Calculated properties

## LaYPd$_5$Ga$_2$ in No. 123, Cd$_{\mathrm{Ga}}$, 1 in 8
r2SCAN results
length of lattice vector a: 4.271 Å
unit-cell parameter c: 9.238 Å
average distance from the dopant site to its 5 nearest neighbors: 2.612 Å
ΔV$_{atom}$/V$_{atom}$: 1.124 %